Simulation summary

[HSE06 on r²SCAN geometries] silicon (Si) (space group Fd-3m), Si-site Ta impurity at the Frank partial bounding an extrinsic stacking fault, Burgers vector 1/3⟨111⟩, line along ⟨110⟩, fault plane (111), core structure: 5/7 ring, with every atom fourfold, one defect per 15.4 Å of line (remark: the same calculation in r2SCAN missed its lab check): binding energy to the dislocation in charge state 0 (positive = attractive) = 2.15 eV, binding energy to the dislocation in charge state +1 (positive = attractive) = 2.08 eV
[PBEsol] palladium (Pd) (space group Fm-3m), Ir solute substituting for Pd at the edge dislocation with Burgers vector 1/2⟨110⟩, b = 1/2⟨110⟩, line direction ⟨112⟩, slip plane (111), defect spacing of 9.5 Å along the line (remark: the same calculation in r2SCAN missed its lab check in other metals; only the best place tried, as it's hardly bound or is repelled): E_b to the dislocation, positive if attractive = 0.02 eV
[HSE06 on r²SCAN geometries] SiC (space group F-43m), Be on Si's site at the Si core of the 90° Shockley partial, Burgers vector 1/6⟨112⟩, line along ⟨110⟩, glide plane (111), core structure: glide set, with the double-period reconstruction, one defect per 12.3 Å of line (remark: the same calculation in r2SCAN missed its lab check in Si): E_b to the dislocation (E_b > 0 attractive), E_F at midgap, q_core = 0, q_bulk = -1 = 3.06 eV, binding energy to the dislocation in charge state 0 (positive = attractive) = 3.92 eV
[r2SCAN] aluminum antimonide (AlSb) (space group F-43m), Si_Sb substitutional defect at a 30° Shockley partial with Al core, Burgers vector 1/6⟨112⟩, line along ⟨110⟩, glide plane (111), core structure: glide set, with its core atoms paired along the line, one defect per 17.5 Å of line (remark: this method missed its lab check in Si; only the best place tried, as it's hardly bound or is repelled; includes the potential of a charged line, which depends on the cell): binding energy to the dislocation in charge state -1 (positive = attractive) = -0.05 eV
[r2SCAN] indium(III) phosphide (InP) (space group F-43m), vacant In site at the P-core 30° Shockley partial dislocation, Burgers vector 1/6⟨112⟩, line along ⟨110⟩, glide plane (111), core structure: glide set, with its core atoms paired along the line, one defect per 16.7 Å of line (remark: this method missed its lab check in Si; includes the potential of a charged line, which depends on the cell; a neighbour fills the vacancy at the core or in the bulk): binding energy to the dislocation in charge state +1 (positive = attractive) = 0.91 eV, binding energy to the dislocation in charge state -3 (positive = attractive) = 1.07 eV
[HSE06 on r²SCAN geometries] germanium (Ge) (space group Fd-3m), sodium interstitial at the 30° Shockley partial, Burgers vector 1/6⟨112⟩, line along ⟨110⟩, glide plane (111), core structure: glide set, with its core atoms paired along the line, one defect per 16.1 Å of line (remark: the same calculation in r2SCAN missed its lab check in Si; an electronic state is unsure): binding energy to the dislocation in charge state +1 (positive = attractive) = 1.34 eV
[RPBE on PBEsol geometries] gold (Au) (space group Fm-3m), substitutional Al on the Au site at the 1/2⟨110⟩ 60° dislocation, b = 1/2⟨110⟩, line direction ⟨110⟩, slip plane (111), defect spacing of 8.7 Å along the line (remark: the same calculation in r2SCAN missed its lab check in other metals): E_b to the dislocation, positive if attractive = 0.13 eV
[r2SCAN] AlAs (space group F-43m), Mn on Al's site at the Al core of the 30° Shockley partial, Burgers vector 1/6⟨112⟩, line along ⟨110⟩, glide plane (111), core structure: glide set, with its core atoms paired along the line, one defect per 16.1 Å of line (remark: this method missed its lab check in Si): binding energy to the dislocation in charge state 0 (positive = attractive) = 0.91 eV
[HSE06 on r²SCAN geometries] GaP (space group F-43m), interstitial H at the P core of the Lomer edge dislocation, Burgers vector 1/2⟨110⟩, line along ⟨110⟩, glide plane (001), core structure: 5/7 ring, one defect per 15.4 Å of line (remark: the same calculation in r2SCAN missed its lab check in Si; may be much too strong, as the cell's other dislocations add to the shear; includes the potential of a charged line, which depends on the cell; the crystal between the cell's cores is strongly sheared): E_b to the dislocation (E_b > 0 attractive), E_F at midgap, q_core = -1, q_bulk = +1 = 1.11 eV, binding energy to the dislocation in charge state +1 (positive = attractive) = 0.50 eV, binding energy to the dislocation in charge state -1 (positive = attractive) = 1.48 eV
[RPBE on PBEsol geometries] tantalum metal (Ta) (space group Im-3m), substitutional Mo on the Ta site at the 1/2⟨111⟩ 71° mixed dislocation, b = 1/2⟨111⟩, line direction ⟨111⟩, slip plane (110), defect spacing of 8.5 Å along the line (remark: the same calculation in r2SCAN missed its lab check): E_b to the dislocation, positive if attractive = 0.14 eV
[r2SCAN] GaSb (space group F-43m), Si on Sb's site at the Ga core of the 30° Shockley partial, Burgers vector 1/6⟨112⟩, line along ⟨110⟩, glide plane (111), core structure: glide set, with its core atoms paired along the line, one defect per 17.3 Å of line (remark: this method missed its lab check in Si; only the best place tried, as it's hardly bound or is repelled; includes the potential of a charged line, which depends on the cell): binding energy to the dislocation in charge state -1 (positive = attractive) = -0.01 eV